Task: estimate the r2SCAN+rVV10 result for a surface Co atom (bonded to 7 Si, and to C of the adsorbate; 0.5 Å below the adsorbate-free surface's top heavy atom) beside reacted hexafluorobutadiene (split into C4F5 (on Co and Si) and F (on Si)) on clean Si-Co-Si trilayer-terminated CoSi$_2$(111) (surface coverage 0.91 nm⁻²) (remark: other products may be lower).
Answer: shortest bond length Co-Si 2.28 Å, longest bond length Co-Si 2.40 Å and bond length Co-C (to the adsorbate) 2.00 Å